Simulation summary

## Ti interstitial in a-SiO2, Fermi energy at midgap
HSE06 on r²SCAN geometries results
remark: not checked against measurements; a learned potential made the glass
preferred charge state: 1 e

## amorphous HfSiO4, reaction Hf-O + HBr → Hf-Br + H-O of one molecule with one Hf-O bond, lowest found in a search over such bonds
rev-vdW-DF2 on r²SCAN+rVV10 geometries results
remark: the same calculation in r2SCAN+rVV10 missed its lab check on reaction energies; a learned potential made the glass; the search is unsure in glasses with a metal; the attacked bond doesn't fully break
ΔEr with respect to the isolated gas molecule and the empty glass host (exothermic if < 0): -1.06 eV

## transition state of the gas-phase reaction Mo(N(CH3)2)4 + cyclo[NHSiH2NHSiH2] → Mo(NHSiH2NHSiH2N(CH3)2)(N(CH3)2)3, singlet path, step 1 of 2; second reactant: a molecular model of a silazane ring of two Si; surface modeled: silicon nitride
ωB97X-D3(BJ) results
silicon–nitrogen distance for the bond that the reaction forms: 2.18 Å
Mayer bond order (MBO) of the Si–N bond created during the reaction: 0.38

## a single Co adatom on Pt(111) with a quarter monolayer of C
r²SCAN+rVV10 results
remark: this method missed its lab check on metal adatoms; the program warned about an electronic state; the added element's arrangement is assumed
adsorption energy relative to the free atom (negative = bound): -4.061 eV

## uncoated rutile-phase SnO2(110), ordered monolayer of the alcohol C12H26O (R-OH → RO* + H*, R = dodecyl, H* on a surface anion), surface density 4.66 molecules per nm², 2 in each cell
optB88-vdW on rev-vdW-DF2 geometries results
remark: this kind of calculation missed its lab check; sensitive to the slab's thickness; such changes were mostly too negative; protons moved, so the layer isn't quite the equation's product
work function shift ΔΦ on coating (vacuum-level step, excluding band bending): -2.13 eV

## unsupported 6-cation-layer (100) slab cleaved from ferroelectric o-HfO2 (Pca21), polar axis [001], Cl-substituted surfaces, 1 O per 25 Å² on each face exchanged for 2 Cl apiece
r²SCAN+rVV10 results
remark: not checked against measurements; the bare film is only metastable
surface reaction energy for HCl on the bare film, per O swapped for 2 Cl with H2O eliminated (negative if downhill): -1.141 eV
ionisation potential shift relative to the clean slab (measured from the bulk valence band maximum, averaged over the two faces): 0.59 eV

## the reaction H2O2* → OOH* + H* on Rh(111) precovered with 6.0 Cl per nm², 1.01 nm² cell
harmonic transition-state theory on rev-vdW-DF2 results
remark: this method missed its lab check on clean surfaces' barriers; any barrier to entering the layer is left out
common logarithm of the reaction probability per surface collision from the gas phase at 300 °C, layer blocking not included: -2.7

## β-Si3N4, palladium incorporated on the silicon sublattice, charge -3, spin 1/2, about C1 symmetry, nucleus: N with 3 Si at 1.68 to 2.12 Å and 1 Pd at 2.06 Å, 2.06 Å from the atom with the most spin
HSE06 results
smallest-magnitude principal value of the ¹⁴N hyperfine tensor: -0.89 MHz
intermediate-magnitude principal value of the ¹⁴N hyperfine tensor: -1.36 MHz
¹⁴N HFC tensor principal value of greatest magnitude: 5.23 MHz
core spin-polarisation contribution to the ¹⁴N Fermi contact term: -1.11 MHz

## the second transition state in the aqueous cleavage of the Ge-O bond of GeH(GeH3)2-OH (a cluster model of germanium) by water, 3 further explicit waters, in pure water, associative path; at this point: Ge-O breaks and 2 H transfers
ωB97M-V/SMD//B3LYP-D4 results
Ge–O(leaving group) Wiberg bond index: 0.27
IAO partial charge of the central Ge: 0.51 e
intrinsic atomic orbital (IAO) charge of the departing oxygen: -0.73 e

## reaction Si3H8* → SiH3SiHSiH3* + H* on Si-terminated Mo3Si(110) precovered with 3.0 CO per nm², periodic surface cell of 1.35 square nanometres
rev-vdW-DF2 results
Si-H separation at the saddle point for the dissociating bond: 2.11 Å
imaginary frequency of the transition state (magnitude, rigid slab): 439 1/cm
net charge on the adsorbate at the saddle point (Bader partitioning): -0.46 e
ZPVE correction to the forward barrier height: -0.06 eV

## c-BN, defect pair of magnesium incorporated on the boron sublattice and carbon incorporated on the nitrogen sublattice, charge -1, spin 1/2, about C3v symmetry, nucleus: N with 4 B at 1.54 to 1.58 Å, 2.33 Å from the atom with the most spin, mean of 3 alike
r²SCAN on HSE06 geometries results
remark: in a test radical the isotropic part was over 25% off the all-electron value
a_iso(¹⁴N): 17.4 MHz
¹⁴N anisotropic hyperfine constant b (A∥ = a + 2b): 3.25 MHz

## the reaction AlI3* → AlI2* + I* on Al-terminated Al3Ta(110) precovered with 8.6 CH3O per nm², 1.4 nm² cell
rev-vdW-DF2 results
remark: this method missed its lab check on clean surfaces' barriers; the layer has a lower arrangement that the search missed; the surface itself rearranges; only an estimate, as no saddle converged; it binds differently on the clean surface
ΔΔE_TS (covered − clean, each vs. gas phase): 2.59 eV

## amorphous GaZnO_x (Ga/Zn = 1/2), O atom (bonded to 1 Ga and 3 Zn; 3.43 Å from the defect) at an O vacancy with one H 2.4 Å away (charge -1; as H on metal; the missing O was bonded to 1 Ga and 3 Zn; the metals nearest to the vacant site are Zn at 1.6 Å, Ga at 1.8 Å, Zn at 2.0 Å, Zn at 2.5 Å and Zn at 3.5 Å)
LAK on r²SCAN geometries results
remark: such values missed their lab check; a learned potential made the glass; metals trap two of the electrons, and in HSE06 such forms are almost never as stable as charge +1
¹⁷O NMR quadrupolar coupling parameter C_Q: -3.19 MHz

## O-deficient site (V_O) with added N close to the a-HfO2/a-In3GaZn2O8 interface, d_int = 0.5 Å (in a-In3GaZn2O8, from interface #2)
HISS results
remark: one site in one model; the defect moves or rebonds away from this site; the same calculation in HSE06 missed its lab check
ε(+5/+1) − E_VBM, a-In3GaZn2O8: 1.95 eV

## Si-I, defect pair of interstitial lithium and a gold substitutional, charge +1, spin 3/2, about C3v symmetry, nucleus: Au with 4 Si at 2.42 to 2.47 Å and 1 Li at 2.47 Å, part of the defect and with the most spin
HSE06 results
remark: the ground state is unsure
spin-up minus spin-down electron count in the atom's Voronoi cell: 0.456 electrons
s-orbital spin population in the atom's PAW sphere: -0.006 electrons
p-projected spin magnetization within the atom's PAW sphere: 0.228 electrons
d-orbital spin population in the atom's PAW sphere: 0.094 electrons

## alpha-cristobalite SiO2 (101) surface, single silanol coverage 4.9 /nm², reaction O-AlEt2* + O3 → O-AlEt(CH2CH2-OOOH)* (oxidant's insertion; following O-H* + AlEt3 → O-AlEt2* + C2H6; the grafted Al is bonded to one O and one OH of the surface), 1.63 nm² simulation cell
RPBE//r²SCAN+rVV10 results
remark: not checked against measurements; a higher saddle may lie on the way; a lower path may exist; a spin crossing wasn't calculated; one determinant describes ozone poorly
ETS relative to separated reactants: -0.19 eV
reverse barrier from an intermediate: 1.58 eV

## hydroxylated m-ZrO2(001) slab with 7.5 bridge-bonded OH per nm² of surface, surface O atom (bonded to 2 Zr, and to Al of the adsorbate; accepting an H bond from O; 0.2 Å below the adsorbate-free surface's top heavy atom) beside the adsorbed product of the step O-H* + AlEt3 → O-AlEt2* + C2H6, adsorbate coverage of 0.93 per nm²
r²SCAN+rVV10 results
remark: the product may have lower forms
shortest O–Zr bond length: 2.03 Å
maximum O–Zr bond length: 2.14 Å
O(surface)-Al(adsorbate) bond distance: 1.86 Å
d(H···A) of the H-bond accepted from O: 2.12 Å

## c-In2O3, defect pair of an indium vacancy defect and scandium incorporated on the indium sublattice, lowest-energy state along the hop path
r2SCAN results
remark: a rival form or path lies close; an unsure charge correction; not checked against measurements
trace of the relaxation volume tensor for q = -3, EF at the VBM: 5.7 Å^3
relaxation volume of the defect with charge -3, electron chemical potential at the CBM: -10.5 Å^3

## 4H-SiC (P6_3mc, no. 186), defect pair of a native carbon interstitial and sulfur incorporated on the carbon sublattice, quasi-cubic (k) C site, total magnetic moment 1 μB for q = +3 and 0 μB for q = +2, metastable configuration for q = +2
HISS + one-dimensional multiphonon theory with HSE06 coupling results
remark: the pair isn't bound at some charges; from an extrapolated curve; the repulsion is overstated; such values missed their lab check badly, and real capture can be far faster
direct NMP hole capture cross section, 300 K, charge state +2: 4.4e-20 cm²

## the gas-phase protolysis SiHCl2F + HF → SiCl2F2 + H2
CCSD(T)//ωB97X-D3(BJ) results
enthalpy change from reactants to products at 298 K: -132.2 kJ/mol

## amorphous In-Ga oxide (In:Ga = 3:1), O atom (bonded to 4 In; 3.97 Å from the defect) at interstitial H (charge -1; as H on metal; nearest metals In at 1.8 Å, In at 2.1 Å, In at 2.3 Å, In at 2.8 Å and In at 3.5 Å)
HSE06 on r²SCAN geometries results
remark: such values missed their lab check; a learned potential made the glass; usually not the lowest form at this charge
¹⁷O NMR quadrupolar coupling parameter C_Q: -1.45 MHz

## Ru(0001), with a quarter layer of O in hcp hollows (2×2), band of the skeletal bend at CH bonded to two C and Ru (mixed with the antisymmetric Ru-C stretch of CH bonded to two C and Ru; 3 modes per cell) at the reacting site after the step RuCp2 → C10H9Ru* + H* (RuCp2 dissociates at a C-H bond of a ring), 1.0 nm² cell
rev-vdW-DF2 results
remark: such values missed their lab check in r2SCAN+rVV10; the product may have lower forms
mean harmonic wavenumber weighted by IR intensity: 575 1/cm

## Au_Si–H complex near the interface of HfO2/SiO2 on Si0.75Ge0.25(001) strained to Si, interface 1 (upper (001) face of Si0.75Ge0.25 under SiO2), 3.0 Å into Si0.75Ge0.25
TASK results
remark: one site in one model; not checked against measurements
ε(0/-1) − E_VBM, Si0.75Ge0.25: 0.42 eV

## aqueous cleavage of the Si-O bond of Si(NH2)(OH)2-OSiH3 (a cluster model of silicon oxynitride) by HO2⁻ (keeping its O-O bond), associative attack at 1 molar etchant, with 3 more water molecules included explicitly
LC-ωPBE-D3(BJ)/SMD//B3LYP-D4 results
remark: this method missed its lab check; the change with temperature is unreliable
log10 of the Eyring rate constant per bond (s⁻¹) at 80 °C and 1 M etchant: 4.5